clean Ru(0001), tetrakis(dimethylamido)hafnium adsorbed on a full inhibitor layer of trimethoxy(propyl)silane (bound by Si(nPr)(OMe)3 → SiC6H15O3* + ½ H2; 1.9 per nm²), 1.57 nm² cell
functional: transition-state theory on rev-vdW-DF2//r2SCAN+rVV10
remark: not checked against measurements; with estimated vibrations
log10 of the molecular desorption rate constant in s⁻¹ at 150 °C: 12.8

a-Si3N4 with an areal density of 4.3 per nm² for NH2 and 4.3 per nm² for NH, tricarbonyl(trimethylenemethane)ruthenium adsorbed on a full inhibitor layer of hexafluoroacetylacetone (enol) (bound by Hhfac + NH2* → C5HO2F6* + NH3; 1.7 per nm²), 1.16 nm² cell
functional: transition-state theory on r2SCAN+rVV10
remark: not checked against measurements; one patch of a glass that a learned potential made; the slab has a lower form; with estimated vibrations
log10 of the molecular desorption rate constant in s⁻¹ at 150 °C: 12.2

amorphous SiO2 surface with an OH density of 4.1 nm⁻², dicarbonyl(cyclopentadienyl)(ethyl)ruthenium adsorbed on a full inhibitor layer of (dimethylamino)trimethylsilane (bound by SiMe3(NMe2) + H* → SiC3H9* + C2H7N; 2.8 per nm²), 1.45 nm² cell
functional: transition-state theory on optB88-vdW//r2SCAN+rVV10
remark: not checked against measurements; one patch of a glass that a learned potential made; the slab has a lower form; with estimated vibrations
log10 of the molecular desorption rate constant in s⁻¹ at 150 °C: 9.3
log10 of the molecular desorption rate constant in s⁻¹ at 250 °C: 11.0
log10 of the molecular desorption rate constant in s⁻¹ at 350 °C: 12.1

H–Si(110) (every top-layer Si singly H-terminated), butanethiol adsorbed, 1.25 nm² cell
functional: transition-state theory on optB88-vdW//r2SCAN+rVV10
remark: not checked against measurements
log10 of the molecular desorption rate constant in s⁻¹ at 150 °C: 11.5
log10 of the molecular desorption rate constant in s⁻¹ at 250 °C: 12.5

clean W(110), Mo(CO)6 adsorbed on a full inhibitor layer of ethanethiol (bound by EtSH → C2H5S* + ½ H2; 6.1 per nm²), 1.48 nm² cell
functional: transition-state theory on optB88-vdW//r2SCAN+rVV10
remark: not checked against measurements; with estimated vibrations
log10 of the molecular desorption rate constant in s⁻¹ at 150 °C: 12.4

TiN(111), with a full layer of O in the places of the next N, and H on one O in three, carrying the product of O-H* + RuCp2 → O-Ru(C5H5)* + CpH, H2 adsorbed, 0.93 nm² cell
functional: transition-state theory on rev-vdW-DF2//r2SCAN+rVV10
remark: not checked against measurements
log10 of the molecular desorption rate constant in s⁻¹ at 250 °C: 13.0
log10 of the molecular desorption rate constant in s⁻¹ at 350 °C: 13.0
log10 of the molecular desorption rate constant in s⁻¹ at 450 °C: 13.0

amorphous Si2N2O with surface coverages of 1.7 nm⁻² for NH2, 3.4 nm⁻² for OH and 3.4 nm⁻² for NH, tricarbonyl(trimethylenemethane)ruthenium adsorbed on a full inhibitor layer of (dimethylamino)trimethylsilane (bound by SiMe3(NMe2) + H* → SiC3H9* + C2H7N; 2.5 per nm²), 1.18 nm² cell
functional: transition-state theory on ωB97M-V//r2SCAN+rVV10
remark: not checked against measurements; one patch of a glass that a learned potential made; the slab has a lower form; with estimated vibrations
log10 of the molecular desorption rate constant in s⁻¹ at 150 °C: 12.3

clean Cu(111), full inhibitor layer of 1,3-diisopropylimidazol-2-ylidene (bound by IiPr → IiPr*), 1.48 nm² cell, 1.3 molecules per nm²
functional: transition-state theory on r2SCAN+rVV10
remark: this method missed its lab check on layers' densities and losses
log10 of the molecular desorption rate constant in s⁻¹ at 150 °C: -6.7
log10 of the molecular desorption rate constant in s⁻¹ at 250 °C: -2.0
log10 of the molecular desorption rate constant in s⁻¹ at 350 °C: 1.2
log10 of the molecular desorption rate constant in s⁻¹ at 450 °C: 3.5